When F_O in low-density a-InGaZnO4 (4.75 g/cm³) (mean over sites) is calculated with r²SCAN (remark: a learned potential made the glass; not checked against measurements), the reaction energy of filling the O vacancy (negative if favourable) (from ½F2, charge 0 when empty and +1 when filled, Fermi level at the conduction band minimum) is -4.43 eV. When a substitutional fluorine impurity (F_O) in amorphous In2O3 (at an O site originally bonded to In at 2.12 Å, In at 2.15 Å, In at 2.17 Å, In at 2.47 Å) is calculated with HISS (remark: a learned potential made the glass; not checked against measurements; one site in one model), the reaction energy of filling the O vacancy (negative if favourable) (from ½F2, charge 0 when empty and +1 when filled, Fermi level at the conduction band minimum) is -4.86 eV and the reaction energy of filling the O vacancy (negative if favourable) (from ½F2, charge +2 when empty and +1 when filled, Fermi level at the conduction band minimum) is -4.68 eV. We ran HSE06 (relaxed in HSE06) on fluorine substituting for oxygen in amorphous indium gallium zinc oxide (In:Ga:Zn = 5:1:6) (mean over sites) (remark: a learned potential made the glass; not checked against measurements; the sites that gave a value needn't be typical) and found that its reaction energy of filling the O vacancy (negative if favourable) (from ½F2, charge +2 when empty and +1 when filled, Fermi level at the conduction band minimum) is -4.20 eV. We ran DD-PBE0 on nitrogen substituting for oxygen in amorphous indium zinc oxide with In:Zn = 1:2 (at an O site originally bonded to Zn at 1.88 Å, In at 2.03 Å, In at 2.05 Å) (remark: a learned potential made the glass; not checked against measurements, and a related check on crystals missed; one site in one model) and found that its reaction energy of filling the O vacancy (negative if favourable) (from ½N2, charge 0 when empty and -1 when filled, Fermi level at the conduction band minimum) is 0.76 eV and its reaction energy of filling the O vacancy (negative if favourable) (from ½N2, charge +2 when empty and -1 when filled, Fermi level at the conduction band minimum) is -0.90 eV. We ran DD-PBE0 on F on O's site in amorphous In-Ga-Zn oxide (In:Ga:Zn = 2:1:3) (at an O site originally bonded to Zn at 1.89 Å, In at 2.05 Å, In at 2.12 Å) (remark: a learned potential made the glass; not checked against measurements; one site in one model) and found that its reaction energy of filling the O vacancy (negative if favourable) (from ½F2, charge 0 when empty and +1 when filled, Fermi level at the conduction band minimum) is -4.57 eV and its reaction energy of filling the O vacancy (negative if favourable) (from ½F2, charge +2 when empty and +1 when filled, Fermi level at the conduction band minimum) is -4.89 eV. We ran DD-PBE0 on nitrogen substituting for oxygen in amorphous indium gallium oxide with In:Ga = 1:5 (at an O site originally bonded to Ga at 1.87 Å, Ga at 1.91 Å, Ga at 1.92 Å) (remark: a learned potential made the glass; not checked against measurements, and a related check on crystals missed; one site in one model) and found that its reaction energy of filling the O vacancy (negative if favourable) (from ½N2, charge 0 when empty and -1 when filled, Fermi level at the conduction band minimum) is -0.80 eV and its reaction energy of filling the O vacancy (negative if favourable) (from ½N2, charge +2 when empty and -1 when filled, Fermi level at the conduction band minimum) is -1.43 eV. When N on O's site in amorphous In-Zn oxide (In:Zn = 1:1) (at an O site originally bonded to Zn at 1.92 Å, Zn at 1.96 Å, Zn at 2.04 Å, In at 2.21 Å) is calculated with DD-PBE0 (remark: a learned potential made the glass; not checked against measurements, and a related check on crystals missed; one site in one model), the reaction energy of filling the O vacancy (negative if favourable) (from ½N2, charge 0 when empty and -1 when filled, Fermi level at the conduction band minimum) is 0.85 eV and the reaction energy of filling the O vacancy (negative if favourable) (from ½N2, charge +2 when empty and -1 when filled, Fermi level at the conduction band minimum) is 1.11 eV. When F on O's site in amorphous In-Ga oxide (In:Ga = 3:1) (mean over sites) is calculated with DD-PBE0 (remark: a learned potential made the glass; not checked against measurements), the reaction energy of filling the O vacancy (negative if favourable) (from ½F2, charge +2 when empty and +1 when filled, Fermi level at the conduction band minimum) is -4.33 eV. We ran DD-PBE0 on F on O's site in amorphous In-Zn oxide (In:Zn = 1:5) (at an O site originally bonded to Zn at 1.94 Å, Zn at 1.94 Å, Zn at 2.03 Å, Zn at 2.14 Å) (remark: a learned potential made the glass; not checked against measurements; one site in one model) and found that its reaction energy of filling the O vacancy (negative if favourable) (from ½F2, charge 0 when empty and +1 when filled, Fermi level at the conduction band minimum) is -4.50 eV and its reaction energy of filling the O vacancy (negative if favourable) (from ½F2, charge +2 when empty and +1 when filled, Fermi level at the conduction band minimum) is -4.35 eV. When F on O's site in amorphous Ga-Zn oxide (Ga:Zn = 2:1) (at an O site originally bonded to Ga at 1.83 Å, Ga at 1.94 Å, Zn at 2.09 Å) is calculated with HSE06 (relaxed in HSE06) (remark: a learned potential made the glass; not checked against measurements; one site in one model), the reaction energy of filling the O vacancy (negative if favourable) (from ½F2, charge 0 when empty and +1 when filled, Fermi level at the conduction band minimum) is -3.94 eV and the reaction energy of filling the O vacancy (negative if favourable) (from ½F2, charge +2 when empty and +1 when filled, Fermi level at the conduction band minimum) is -5.37 eV. We ran DD-PBE0 on F on O's site in amorphous In-Ga oxide (In:Ga = 2:1) (at an O site originally bonded to Ga at 1.86 Å, Ga at 1.94 Å, In at 2.26 Å) (remark: a learned potential made the glass; not checked against measurements; one site in one model) and found that its reaction energy of filling the O vacancy (negative if favourable) (from ½F2, charge 0 when empty and +1 when filled, Fermi level at the conduction band minimum) is -4.90 eV and its reaction energy of filling the O vacancy (negative if favourable) (from ½F2, charge +2 when empty and +1 when filled, Fermi level at the conduction band minimum) is -3.92 eV. When F on O's site in amorphous Ga-Zn oxide (Ga:Zn = 1:5) (at an O site originally bonded to Ga at 1.81 Å, Zn at 1.86 Å, Zn at 1.92 Å) is calculated with HSE06 (relaxed in HSE06) (remark: a learned potential made the glass; not checked against measurements; one site in one model), the reaction energy of filling the O vacancy (negative if favourable) (from ½F2, charge 0 when empty and +1 when filled, Fermi level at the conduction band minimum) is -4.04 eV and the reaction energy of filling the O vacancy (negative if favourable) (from ½F2, charge +2 when empty and +1 when filled, Fermi level at the conduction band minimum) is -4.14 eV. When nitrogen substituting for oxygen in amorphous indium gallium zinc oxide (In:Ga:Zn = 3:1:1) (at an O site originally bonded to Zn at 2.00 Å, Zn at 2.06 Å, In at 2.12 Å, In at 2.21 Å) is calculated with DD-PBE0 (remark: a learned potential made the glass; not checked against measurements, and a related check on crystals missed; one site in one model), the reaction energy of filling the O vacancy (negative if favourable) (from ½N2, charge 0 when empty and -1 when filled, Fermi level at the conduction band minimum) is -0.01 eV and the reaction energy of filling the O vacancy (negative if favourable) (from ½N2, charge +2 when empty and -1 when filled, Fermi level at the conduction band minimum) is -0.25 eV. When nitrogen substituting for oxygen in amorphous gallium zinc oxide with Ga:Zn = 1:1 (at an O site originally bonded to Ga at 1.83 Å, Ga at 1.88 Å, Zn at 1.99 Å) is calculated with HSE (remark: a learned potential made the glass; not checked against measurements, and a related check on crystals missed; one site in one model), the reaction energy of filling the O vacancy (negative if favourable) (from ½N2, charge 0 when empty and -1 when filled, Fermi level at the conduction band minimum) is -1.07 eV and the reaction energy of filling the O vacancy (negative if favourable) (from ½N2, charge +2 when empty and -1 when filled, Fermi level at the conduction band minimum) is -2.48 eV. When fluorine substituting for oxygen in amorphous indium gallium zinc oxide (In:Ga:Zn = 1:3:6) (at an O site originally bonded to Ga at 1.93 Å, Zn at 1.96 Å, Zn at 1.99 Å, Zn at 2.05 Å) is calculated with HSE06 (relaxed in HSE06) (remark: a learned potential made the glass; not checked against measurements; one site in one model), the reaction energy of filling the O vacancy (negative if favourable) (from ½F2, charge 0 when empty and +1 when filled, Fermi level at the conduction band minimum) is -4.33 eV and the reaction energy of filling the O vacancy (negative if favourable) (from ½F2, charge +2 when empty and +1 when filled, Fermi level at the conduction band minimum) is -4.18 eV. When fluorine substituting for oxygen in amorphous indium gallium zinc oxide (In:Ga:Zn = 10:1:1) (mean over 3 sites with 4 In around the replaced O) is calculated with HSE (remark: a learned potential made the glass; not checked against measurements), the reaction energy of filling the O vacancy (negative if favourable) (from ½F2, charge +2 when empty and +1 when filled, Fermi level at the conduction band minimum) is -4.48 eV.